Calculated properties

monoclinic Sn₃Nb₂S₇Se₃ (space group No. 8); SG4 (remark: doubtful: it includes the strain energy of another functional's geometry); formation energy -0.57 eV per atom
Ba2ZnSi2O7 (space group C2/c); mBEEF (remark: doubtful: it includes the strain energy of another functional's geometry); formation energy -3.06 eV per atom
rhombohedral Ni₁₄YLa₃ (space group No. 160); MACE-MPA-0 (machine-learned potential); formation energy -0.33 eV per atom
tetragonal Al₂Te₅ (space group No. 87); PBEsol+D3(BJ); formation energy -0.26 eV per atom
triclinic Pd₂SeTeS₂ (space group No. 1); rVV10; formation energy -0.28 eV per atom
monoclinic NbZrLaN₃ (space group No. 11); WC (remark: doubtful: it includes the strain energy of another functional's geometry); formation energy -1.80 eV per atom
tetragonal NiCuO₂ (space group No. 98); DFT (PBEsol); formation energy -0.75 eV per atom
SiGeC3 (space group Cm); r2SCAN meta-GGA; formation energy 0.39 eV per atom
monoclinic Al₄CaBaO₈ (space group No. 6); WC (remark: doubtful: it includes the strain energy of another functional's geometry); formation energy -3.01 eV per atom
monoclinic Rh₃Co₂RuMoTa (space group No. 6); HSE06 hybrid DFT; formation energy -0.15 eV per atom
monoclinic Pd₄LaSr₃As₄ (space group No. 12); SevenNet-0 (machine-learned potential); formation energy -1.06 eV per atom
MgGa (space group Cmcm); HSE06 hybrid DFT (remark: doubtful: it includes the strain energy of another functional's geometry); formation energy -0.16 eV per atom [measured: MgGa (I41/a): formation enthalpy -26 kJ/mol, or -0.13474 eV/atom (referred to solid Mg and solid Ga)]
monoclinic Mg₂SiGeO₆ (space group No. 8); MACE-MPA-0 (machine-learned potential) (remark: doubtful: it relaxed to a cell whose proportions differ from the given one's by over 8%); formation energy -2.40 eV per atom
monoclinic PtMo₃Se₂S₂Te₄ (space group No. 8); DFT-LDA (remark: doubtful: it includes the strain energy of another functional's geometry); formation energy -0.45 eV per atom
trigonal Bi₂La₃Te (space group No. 164); MACE-MPA-0 (machine-learned potential); formation energy -1.28 eV per atom
YNiF5 (space group C2/c); HSE06 hybrid DFT (remark: not the ground state); formation energy -3.51 eV per atom
Ag4Cu3Al (space group R3m); SevenNet-0 (machine-learned potential); formation energy 0.05 eV per atom
Tl2RuCl2Br4 (space group C2/m); DFT (PBEsol); formation energy -0.72 eV per atom
rhombohedral PbInTlCaBr₆ (space group No. 146); TPSS; formation energy -1.27 eV per atom
triclinic KHSe₃ (space group No. 2); PET-OMat-S (machine-learned potential) (remark: doubtful: it relaxed to a cell whose proportions differ from the given one's by over 8%); formation energy -0.40 eV per atom
orthorhombic GaInSeS (space group No. 46); r2SCAN meta-GGA; formation energy -0.62 eV per atom
monoclinic Ti₂HfMg₃N₆ (space group No. 12); optB88-vdW (remark: doubtful: it includes the strain energy of another functional's geometry); formation energy -1.80 eV per atom
orthorhombic MgCa₃S₄ (space group No. 65); MACE-MPA-0 (machine-learned potential); formation energy -1.95 eV per atom
tetragonal Cu₈Ir (space group No. 139); DFT (PBEsol); formation energy 0.06 eV per atom